{"compound": "α-cristobalite SiO2(101) with 4.9 single silanols per nm²", "system": "reaction O-Hf(C5H5)(NMe2)2* + H2O2 → O-Hf(C5H5)(NMe2)(OOH)* + HNMe2 (co-reactant's ligand exchange; following O-H* + HfCp(NMe2)3 → O-Hf(C5H5)(NMe2)2* + HNMe2; the grafted Hf is bonded to one O of the surface), 1.63 nm² cell", "method": "r2SCAN+rVV10", "product-state bond length of the newly formed Hf–O bond [Å]": 1.96, "product-state bond length of the newly formed H–O bond [Å]": 0.98}
{"compound": "hydroxylated monoclinic HfO₂(1̄11) with 2.3 terminal and 2.3 bridging OH/nm²", "system": "reaction O-H* + Hf(MeCp)2Me(OMe) → O-Hf(MeCp)Me(OMe)* + MeCpH (first ligand exchange), 1.31 nm² surface cell", "method": "r2SCAN+rVV10", "product-state bond length of the newly formed Hf–O bond [Å]": 1.90}